one additional F atom incorporated in an amorphous Ta$_4$N matrix (in one cell, at the highest saddle of the easiest endless path, with nearby atoms Ta 2.15, Ta 2.17, Ta 2.23, Ta 2.30 Å away) was studied in DFT (r2SCAN) (remark: a learned potential made the glass), where its imaginary vibrational frequency of F in the fixed host, lowest of three modes equals 16 cm⁻¹, its median of the three fluorine vibration frequencies in the frozen-host approximation equals 271 cm⁻¹ and its F vibrational frequency (frozen host, highest of three modes) equals 419 cm⁻¹.

atomic F on the Si-terminated (112) surface of tetragonal WSi$_2$ (the most weakly bound atom of an adsorbed layer of 4.8 F atoms/nm² (4 per cell), with the others left on the surface, most stable site) was studied in rev-vdW-DF2, where its imaginary vibrational frequency of F in the fixed host (lowest of three modes) equals 61 cm⁻¹, its frequency ν of the second stiffest of the three localized F modes with the host held fixed equals 124 cm⁻¹ and its F vibrational frequency (highest of three modes, frozen lattice) equals 621 cm⁻¹.